First-principles data

CsBaClBr2 (P4/mmm) by HSE06 -> computed smallest valence-to-conduction band gap at the same k-point 5.422 eV
Ti3V2CN4 (R3m) by PBEsol -> near-Fermi-level density of states (DOS, window half-width ≈ 0.2 eV) 0.484 states/eV per atom